Computed values

Pb2Sn2Te3S in P4/mmm by HSE12s (remark: doubtful: it includes the strain energy of another functional's geometry) → energy of mixing ΔE_mix (reference states: PbSnS2 and PbSnTe2, both in space group P4/mmm) 58.62 meV/atom